According to GGA-PBE, monoclinic Mn₂CoNi (P2/m) (remark: not the ground state) has a mean distance from the Mn site to its 14 nearest neighbours of 2.621 Å.
At the GGA-PBE level, monoclinic Ti₂MoMn (P2/m) shows a mean distance from the Mn site to its 14 nearest neighbours of 2.836 Å.